Calculated properties

r²SCAN predicts that an O atom (bonded to 3 Ga and 1 Zn at 1.88 to 2.14 Å) in Ga-Zn-O in the amorphous phase (Ga:Zn at. ratio 2:1) (undefected host, quenched structure no. 4) (remark: such values missed their lab check; a learned potential made the glass) has a quadrupole coupling C_Q of ¹⁷O of 2.56 MHz and a field-gradient asymmetry η of 0.64. r²SCAN gives an O atom (bonded to 2 In and 1 Ga; 2.67 Å from the defect) at an O vacancy (charge +2; the missing O was bonded to 2 In and 1 Ga; nearest metals In at 2.2 Å, Ga at 2.8 Å, In at 3.0 Å, Zn at 3.2 Å and Ga at 3.3 Å) in amorphous phase of In-Ga-Zn-O with 1:3:2 cation stoichiometry (remark: such values missed their lab check; a learned potential made the glass; the sign means little, as η is near 1) a quadrupole coupling C_Q of ¹⁷O of -2.57 MHz and a field-gradient asymmetry η of 0.96. r²SCAN predicts that an O atom (bonded to 2 In and 1 Ga; 2.59 Å from the defect) at an O vacancy holding one H (charge -1; as H on metal; the missing O was bonded to 1 In and 2 Ga; nearest metals Ga at 1.3 Å, Ga at 2.0 Å, In at 2.2 Å, Ga at 3.5 Å and Ga at 3.6 Å) in In-Ga-O in the amorphous phase (In:Ga at. ratio 1:5) (remark: such values missed their lab check; a learned potential made the glass; metals trap two of the electrons, and in HSE06 such forms are almost never as stable as charge +1) has a quadrupole coupling C_Q of ¹⁷O of 5.17 MHz and a field-gradient asymmetry η of 0.63. LAK on r²SCAN geometries gives an O atom (bonded to 3 In and 1 Zn; 3.08 Å from the defect) at an O vacancy holding two H (charge 0; as two H on metals; the missing O was bonded to 3 In; nearest metals In at 1.8 Å, In at 2.2 Å, In at 2.3 Å, In at 3.1 Å and In at 3.3 Å) in In-Zn-O in the amorphous phase (In:Zn at. ratio 5:1) (remark: such values missed their lab check; a learned potential made the glass; includes a lasting rearrangement of the glass) a quadrupole coupling C_Q of ¹⁷O of 1.42 MHz.